Calculated properties

Calculations on monoclinic Al₅As₃S₃ [Cm, monoclinic] with r2SCAN+rVV10 yield a volume per atom of 23 Å³ per atom. Calculations on orthorhombic TaSn₂ [Fddd, orthorhombic] with phonons alone in PBEsol, at 300 K yield an electronic mean free path ℓ at room temperature of 4.1 nm. With r2SCAN, we obtain for BiCdO3 [R3] a magnetic moment per atom of 0.0 μB per atom. Calculations on hexagonal HfPtAl [P-62m, hexagonal] with the Boltzmann equation for a metal (on r2SCAN's electron-phonon coupling, with PBEsol's spin-orbit correction) yield a conduction-electron mean free path at room temperature calculated with r2SCAN plus any correction for spin-orbit interaction of 2.7 nm, a resistivity due to electron-phonon scattering at room temperature of 69.76 μΩ·cm, a r2SCAN resistivity of a square wire of width 8 nm at room temperature, including any spin-orbit correction of 36.7 μΩ·cm, an electron transport relaxation time τ_tr at room temperature (Drude model, r2SCAN, incl. any SOC correction) of 6.6 fs, a maximum-to-minimum directional resistivity ratio from r2SCAN with any spin-orbit coupling correction of 5.48 and an electrical resistivity due to phonon scattering at room temperature in the direction of highest conductivity (r²SCAN plus any spin-orbit coupling correction) of 31.74 μΩ·cm. Calculations on Sr2Al2O5 [Ima2] with HSE06, of the electrons alone, at long wavelengths yield a Δn of 0.017 and a refractive index of 1.785. With r2SCAN, we obtain for Zr6ON2 [P-31m] an E_f of -1.6 eV/atom. With r2SCAN, we obtain for orthorhombic K₅NbO₅ [Pbcm, orthorhombic] an a-axis lattice thermal conductivity at room temperature (r2SCAN, phonon BTE) of 1.00 W/(m·K), a κ_ph(300 K) parallel to b from the Peierls–Boltzmann equation at the r²SCAN level of 0.91 W/(m·K), a c-axis phonon thermal conductivity κ_ph at room temperature (Boltzmann transport equation, r²SCAN meta-GGA) of 1.12 W/(m·K), a Λ_50 at room temperature (phonon BTE, r2SCAN) of 9.1 nm, an isotopically pure average lattice thermal conductivity at room temperature (r2SCAN, BTE) of 1.02 W/(m·K) and a proportion of heat-carrying phonon scattering due to four-phonon interactions in an r2SCAN BTE calculation at room temperature of 18.7 %. Calculations on D019 Fe₃Ga with r2SCAN yield an E_f of -0.1 eV/atom. With r2SCAN+rVV10, we obtain for rhombohedral Mg₄ZnTe₅ [R3m, rhombohedral] (temperature: 300, grain: 1) a κ_L along the highest-κ direction at room temperature (r2SCAN, BTE) of 9.07 W/(m·K), an isotopically pure average lattice thermal conductivity at room temperature (r2SCAN, BTE) of 8.91 W/(m·K), a proportion of heat-carrying phonon scattering due to four-phonon interactions in an r2SCAN BTE calculation at room temperature of 17.5 %, a Λ_50 at room temperature (phonon BTE, r2SCAN) of 74.7 nm, an a-axis lattice thermal conductivity at room temperature (r2SCAN, phonon BTE) of 9.07 W/(m·K) and a κ_ph(300 K) parallel to b from the Peierls–Boltzmann equation at the r²SCAN level of 9.07 W/(m·K). Calculations on MgPdAl [Pnma] (start: r²SCAN) with G0W0 from r2SCAN yield a hot-electron lifetime at 2 eV (G0W0) of 8.6 fs, a single-shot GW inelastic MFP of excited electrons at 2 eV of 7.1 nm, an inelastic lifetime τ of 2 eV holes in the G0W0 approximation of 7.7 fs, an inelastic mean free path (IMFP) of 2 eV holes from G₀W₀ of 4.2 nm and a single-shot GW inelastic MFP of excited electrons at 5 eV of 2.0 nm. Calculations on rhombohedral MgSb₂Te₄ [R-3m, rhombohedral] with AMSET without the carriers' screening of phonons (r2SCAN's bands fitted to HSE06's, with spin-orbit coupling) yield an AMSET electron drift mobility at T = 900 K of 38 cm² V⁻¹ s⁻¹, an n-type PF_max at 900 K calculated with AMSET of 42.0 μW/(cm K²), an AMSET thermopower at n = 10¹⁹ cm⁻³ and T = 900 K of -309 μV K⁻¹, a zT_max (n-type, 900 K, assumed κ_lat) of 1.16, an electron mobility μ_e at 900 K along the second-highest-mobility axis (AMSET) of 50 cm² V⁻¹ s⁻¹ and a polar optical phonon scattering rate of electrons in the pure crystal at 900 K of 135.9 per ps. Calculations on the (010) surface of Cu2Al [Cmcm] with r2SCAN yield a surface energy σ of 1.2 J/m2. Calculations on GdNbO4 [C2/c] with r2SCAN yield a computed Kane parameter E_p for the transition across the lowest direct bandgap of 1.13 eV. Calculations on rhombohedral Sr₄HfO₆ [R-3c, rhombohedral] with r2SCAN yield a magnetic moment per atom of 0.0 μB per atom. Calculations on Ca2Nb2O7 [Fd-3m] with HSE06 yield a magnetic moment per atom of 0.0 μB per atom. Calculations on rhombohedral Pb₄SnTe₅ [R-3m, rhombohedral] with r2SCAN+rVV10, harmonic yield a minimum optical phonon frequency at q = 0 (r2SCAN, imaginary given as negative) of 26 cm-1, a r2SCAN frequency of the highest-lying Γ phonon before the LO-TO correction of 130 cm-1, a lowest phonon frequency at cell-doubling wave vectors from r2SCAN (negative values denote imaginary modes) of 17 cm-1, a largest-magnitude imaginary frequency in the r2SCAN phonon spectrum (shown as negative, 0 if none) of 0 cm-1, a maximum phonon energy ħω_max (r²SCAN) of 131 cm-1 and a mean phonon wavenumber at the r²SCAN level of 71 cm-1. Calculations on PdBr [R-3m] with optB86b-vdW yield a volume per atom of 22 Å³ per atom. Calculations on tetragonal HgZnS₂ [P-4m2, tetragonal] with r2SCAN+rVV10 yield a modulus of rigidity of 21 GPa and a modulus of elasticity in tension of 57 GPa. Calculations on Mg4Ag3Sn [R-3m] with r2SCAN yield a volume per atom of 19 Å³ per atom. Calculations on triclinic HgZrS₂ [P-1, triclinic] with HSE06 yield a computed bandgap energy of 0.0 eV. Calculations on monoclinic Ni₃RhSi₄ [Pm, monoclinic] with r2SCAN yield a charge-current spin polarization P_j (majority spin positive) of 0.00 %, a lowest Drude plasma frequency in any crystal direction of 2.98 eV, a plasma frequency maximized over polarization directions of 4.74 eV, a ρλ figure of merit of 17.0 10⁻¹⁶ Ω m², a resistivity times electron mean free path along the axis where the product is smallest of 13.1 10⁻¹⁶ Ω m² and a product of bulk resistivity and mean free path along the least favourable axis of 32.5 10⁻¹⁶ Ω m². With vdW-DF-cx, we obtain for rhombohedral InSiSe₃ [R-3, rhombohedral] a magnetic moment per atom of 0.0 μB per atom. With r2SCAN, with independent particles, we obtain for tetragonal SrNi₂As₂ [I4/mmm, tetragonal] an optical constant k of the film at 193 nm of 1.27 and a 193 nm refractive index (RI) of the film of 1.80. With ensemble Monte Carlo (on r2SCAN's valleys corrected by HSE06), we obtain for monoclinic Rb₂Cd₃O₄ [Cm, monoclinic] a maximum electron drift velocity (T = 600 K) of 1.263 10⁷ cm/s, a field E at which electron v_d reaches 90% of v_max at 600 K of 230 kV/cm, a longitudinal electron mobility (∥ E, Monte Carlo, 600 K) of 53 cm² V⁻¹ s⁻¹, an average energy per electron at 600 K in an electric field of 100 kV/cm of 0.102 eV, an average electron velocity over the first 50 nm at 100 kV/cm and 600 K of 0.49 10⁷ cm/s and an electron drift velocity v_d (E = 100 kV/cm, T = 600 K) of 0.52 10⁷ cm/s.